Calculated properties

We ran LAK with a full core hole on r2SCAN geometries on an O atom (neighbours In at 2.08 Å (which has 3 O), In at 2.12 Å (5 O), In at 2.26 Å (5 O), In at 2.52 Å (6 O); 2.87 Å from the defect) at an O vacancy (charge 0; the missing O was bonded to 4 In; nearest metals In at 1.4 Å, In at 2.1 Å, In at 2.2 Å, In at 2.5 Å and In at 3.8 Å) in a-In–Ga–Zn–O with cation ratio In:Ga:Zn = 10:1:1 (remark: such values missed their lab check; a learned potential made the glass; it may ionize in a larger cell) and found that its O K-edge absorption onset shift relative to the same atom without the defect is -0.84 eV and its O K-edge XAS spectral centroid relative to that of the same atom in the absence of the defect is -0.24 eV.

We ran r2SCAN with half a core hole on an O atom (neighbours Ga at 1.85 Å (which has 4 O), In at 2.14 Å (5 O), In at 2.18 Å (5 O); 2.61 Å from the defect) at an O vacancy (charge 0; the missing O was bonded to 3 In and 1 Ga; nearest metals In at 1.5 Å, In at 2.4 Å, Ga at 2.5 Å, In at 2.6 Å and In at 2.8 Å) in amorphous In-Ga oxide (In:Ga = 3:1) (remark: such values missed their lab check; a learned potential made the glass; it may ionize in a larger cell; includes a lasting rearrangement of the glass) and found that its O K-edge absorption onset shift relative to the same atom without the defect is -0.03 eV and its O K-edge XAS spectral centroid relative to that of the same atom in the absence of the defect is -0.18 eV.

When an O atom (neighbours Zn at 1.91 Å (which has 3 O), Zn at 2.07 Å (4 O), Zn at 2.14 Å (4 O), In at 2.14 Å (5 O); 2.35 Å from the defect) at an O vacancy (charge +2; the missing O was bonded to 1 In and 3 Zn; nearest metals Zn at 1.7 Å, Zn at 1.9 Å, Zn at 2.5 Å, In at 2.7 Å and Zn at 3.3 Å) in In-Zn-O in the amorphous phase (In:Zn at. ratio 1:5) is calculated with r2SCAN with half a core hole (remark: such values missed their lab check; a learned potential made the glass; includes a lasting rearrangement of the glass), the O K-edge absorption onset shift relative to the same atom without the defect is 0.21 eV and the O K-edge XAS spectral centroid relative to that of the same atom in the absence of the defect is -0.37 eV.

We ran r2SCAN with half a core hole on an O atom (of a hydroxyl; neighbours Ga at 1.91 Å (which has 4 O), Zn at 2.19 Å (4 O), In at 2.37 Å (6 O); H at 0.989 Å; 0.99 Å from the defect) at interstitial H (charge +1; as a hydroxyl; nearest metals Ga at 2.3 Å, Zn at 2.3 Å, Ga at 2.4 Å, Ga at 2.5 Å and In at 2.8 Å) in a-In–Ga–Zn–O with cation ratio In:Ga:Zn = 1:4:1 (remark: such values missed their lab check; a learned potential made the glass) and found that its O K-edge absorption onset shift relative to the same atom without the defect is 2.11 eV and its O K-edge XAS spectral centroid relative to that of the same atom in the absence of the defect is 1.40 eV.

We ran LAK with a full core hole on r2SCAN geometries on an O atom (neighbours In at 2.14 Å (which has 5 O), In at 2.15 Å (6 O), In at 2.21 Å (5 O), In at 2.38 Å (6 O); 2.42 Å from the defect) at an O vacancy (charge 0; the missing O was bonded to 4 In; nearest metals In at 2.0 Å, In at 2.2 Å, In at 2.5 Å, In at 2.5 Å and In at 3.4 Å) in a-In2O3 (remark: such values missed their lab check; a learned potential made the glass; it may ionize in a larger cell) and found that its O K-edge absorption onset shift relative to the same atom without the defect is -0.76 eV and its O K-edge XAS spectral centroid relative to that of the same atom in the absence of the defect is -0.16 eV.

We ran r2SCAN with a full core hole on an O atom (of a hydroxyl; neighbours In at 2.10 Å (which has 5 O), Zn at 2.14 Å (4 O), Zn at 2.23 Å (4 O); H at 0.975 Å; 0.97 Å from the defect) at interstitial H (charge +1; as a hydroxyl; nearest metals Zn at 2.3 Å, Zn at 2.6 Å, In at 2.7 Å, Ga at 2.7 Å and Zn at 2.7 Å) in amorphous InGaZnO4 (cooled at 270 K/ps) (remark: such values missed their lab check; a learned potential made the glass) and found that its O K-edge absorption onset shift relative to the same atom without the defect is 1.59 eV and its O K-edge XAS spectral centroid relative to that of the same atom in the absence of the defect is 0.49 eV.

When an O atom (neighbours Ga at 1.77 Å (which has 4 O), Ga at 1.85 Å (3 O), Zn at 2.20 Å (5 O); 3.14 Å from the defect) at an O vacancy (charge 0; the missing O was bonded to 2 Ga and 2 Zn; nearest metals Ga at 1.6 Å, Ga at 1.8 Å, Zn at 2.5 Å, Zn at 2.6 Å and Zn at 2.8 Å) in Ga-Zn-O in the amorphous phase (Ga:Zn at. ratio 2:1) is calculated with LAK with a full core hole on r2SCAN geometries (remark: such values missed their lab check; a learned potential made the glass), the O K-edge absorption onset shift relative to the same atom without the defect is -0.79 eV and the O K-edge XAS spectral centroid relative to that of the same atom in the absence of the defect is 0.17 eV.

We ran r2SCAN with a full core hole on an O atom (neighbours Zn at 1.88 Å (which has 3 O), Zn at 1.99 Å (4 O), Zn at 2.14 Å (4 O), In at 2.20 Å (6 O); 3.05 Å from the defect) at an O vacancy (charge +2; the missing O was bonded to 4 Zn; nearest metals Zn at 2.0 Å, Zn at 2.1 Å, Zn at 2.3 Å, Zn at 2.5 Å and Zn at 3.5 Å) in In-Zn-O in the amorphous phase (In:Zn at. ratio 1:2) (remark: such values missed their lab check; a learned potential made the glass; includes a lasting rearrangement of the glass) and found that its O K-edge absorption onset shift relative to the same atom without the defect is -0.52 eV and its O K-edge XAS spectral centroid relative to that of the same atom in the absence of the defect is 0.02 eV.